Formula & Symmetry & Case & Theory & Remark & Result & lab value \\
\hline
BaP2O4H4 & Ccce & neutral H vacancy, 44-atom cell, from the pure elements & r2SCAN+D3(BJ) & - & formation enthalpy 1.5 eV & - \\
ordered InAs0.25Sb0.75 & C2/m & (010) face, slab thickness = 6.2 Å & LDA & - & work function 4.6 eV & - \\
KRhSe2 & R3m & Mn incorporated on the Rh sublattice, 14.3% Mn substitution & HSE06 & - & computed largest energy gap near the Fermi level 0.923 eV; computed HOMO-LUMO energy gap ΔEHL 0.418 eV; total spin moment per cell 4 μ_B; maximum atom-resolved spin moment 4.181 μ_B & - \\
ordered Hf0.5Zr0.5Se3 & P-1 & - & rev-vdW-DF2 & doubtful: it includes the strain energy of another functional's geometry & ΔEf -1.1 eV/atom & - \\
Ca2Ni3CuSi2 & P3m1 & - & PET-OMat-S (machine-learned potential) & - & B0 76 GPa & - \\
Ni3Cu2Ga & Cmmm & (100) surface, 11.0 Å film & HSE06 & - & density of states within about 0.2 eV of the Fermi energy 0.291 states/eV per atom & - \\
Be3Mn4Si3O12S & P-43n & - & r2SCAN & not the ground state & isotropic Poisson ratio (VRH) 0.334; longitudinal sound speed in the polycrystalline material 7.606 km/s; transverse acoustic velocity vT in polycrystalline form 3.799 km/s; Debye temperature derived from elastic moduli 549.4 K & - \\
WMo3S2Se6 & Pm & Cr incorporated on the Mo sublattice (site 2 of 3), substitution level 1/6 & M06-SX & - & computed largest energy gap near the Fermi level 1.377 eV; computed HOMO-LUMO energy gap ΔEHL 1.377 eV & - \\
Nb2In5 & - & (100) film, about 10 Å thick & LDA & - & work function 4.5 eV & - \\
IrCo8 & I4/mmm & (001) surface, 5.3 Å film & MACE-MPA-0 (machine-learned potential) & - & surface energy 2.6 J m-2 & - \\
Nb6NiCu & I4/mmm & (100) surface, 11.6 Å film & r2SCAN+rVV10 & - & surface energy 2.5 J m-2 & - \\
Pd2Cu & I4/mmm & (101) face, slab thickness = 13.2 Å & HISS & - & computed electronic band gap 0.0 eV & - \\
MgNbCo2 & Fm-3m & - & SevenNet-0 (machine-learned potential) & without LO-TO splitting & ω_max(Γ) 324 cm⁻¹ & - \\
BaPbSr2Hf2S8 & Amm2 & - & PBEsol & - & ΔEf -1.6 eV/atom & - \\
zinc-blende GaSb & F-43m & S substituting for Sb, 1 in 16 & PBEsol & doubtful & energy of substitution 0.0 eV & - \\
FeCoPdNi & P4mm & - & EAM (force field) & without LO-TO splitting & ω_max(Γ) 290 cm⁻¹ & - \\
Rh2MoO6 & P4_2/mnm & (001) face, slab thickness = 4.5 Å & PET-OMat-S (machine-learned potential) & - & surface energy 1.9 J m-2 & - \\
calcium zirconium trioxide (CaZrO3) & R3c & - & rigid-ion Morse (force field) & - & B0 184 GPa & CaZrO3 (Pnma): bulk modulus 154 GPa \\
Ni3Au & I4/mmm & Li substituting for Ni (site 1 of 2), 4.17% Li & PBEsol & doubtful: the k-mesh, or the interpolation on it, may be too coarse & total spin moment per cell 12.15 μ_B & - \\
CrAg7 & Fm-3m & - & PBEsol+DMFT & - & maximum long-time d-shell magnetic moment in the paramagnetic phase 4.627 μ_B; maximum equal-time d-shell moment 4.670 μ_B & - \\
Pt2NiCu2Al7 & Cm & - & r2SCAN & - & unit-cell edge length a 7.055 Å; b-axis length 4.073 Å; c-axis length 13.59 Å & - \\
mullite-type Bi2Al4O9 & - & - & HSE06 & - & computed largest energy gap near the Fermi level 4.097 eV; computed HOMO-LUMO energy gap ΔEHL 4.097 eV & - \\
TiV3N4 & Pm-3m & - & SevenNet-l3i5 (machine-learned potential) & - & Debye temperature derived from elastic moduli 498.2 K & - \\
Hf3C2N & P-3m1 & (10-10) face, slab thickness = 5.6 Å & PET-OMAD-S (machine-learned potential) & - & surface energy 3.9 J m-2 & - \\